A (213̄0) slab of K₆MnS₄ (P6₃mc) was studied in r²SCAN, where its γ_surf equals 0.32 J/m^2.
The (111) surface of NbRhSn (F-43m) was studied in r²SCAN (remark: may be polar), where its γ_surf equals 2.00 J/m^2.